tetragonal cobalt silver palladium silicide Co<sub>2</sub>AgPd<sub>2</sub>Si<sub>5</sub> in P4mm, #99 by LDA (remark: doubtful: it includes the strain energy of another functional's geometry) => formation enthalpy -0.28 eV atom⁻¹
monoclinic PdVGeSi in Pm, #6 by r²SCAN => formation enthalpy -0.30 eV atom⁻¹